MgCdHg2Te4 [P-42m], point defect Ga_Cd, on 1 of 4 sublattice sites by rSCAN (remark: doubtful: it includes the strain energy of another functional's geometry) => substitutional energy 1.10 eV
Ni2AuIn [P6mm] by HSE06 => calculated bandgap energy 0.00 eV
Fe4CoSi, (101)-oriented film, thickness: approx. 11 Å, indexing: ordered cell by AM05 => magnetization M 1.73 μ_B/atom
MgHgSe2 [P21/m] by r2SCAN => length of lattice vector a 4.045 Å, length of lattice vector b 6.864 Å, unit-cell edge length c 7.131 Å
NaLiY2F8 [Cmcm], O substituting for F (next to 1 Na and 2 Y), 1 in 16 by HSE06 => substitutional energy 4.24 eV
LaTaO4(101) slab [I4_1/a], 9.7 Å thick film by HSE06 (remark: doubtful: it includes the strain energy of another functional's geometry) => surface energy per unit area 0.95 J m⁻²
InNbO4 [P2/c], Si substituting for In, 1 in 4 by LDA (remark: doubtful) => net spin magnetic moment per cell 0.125 Bohr magnetons, highest spin moment of any atom 0.065 Bohr magnetons
avogadrite (KBF4) [Pnma], (001) surface plane, 10.5 Å thick film by PBEsol => surface energy per unit area 0.13 J m⁻²
Cr2CoGaO6 [R3] by PET-OMat-S+D3(BJ) (machine-learned potential) => bulk elastic modulus 207 GPa
RuSn [Pm-3m], point defect Va_Sn^0, Sn-rich case, periodic cell with 32 atoms by SevenNet-l3i5 (machine-learned potential) => formation energy E_f 0.35 eV
CaI2, freestanding sheet by HSE06 => VBM depth below vacuum 7.45 eV
FeCo4Ni8(001) slab [C2/m], 10.1 Å thick film by PBEsol => surface energy per unit area 3.13 J m⁻²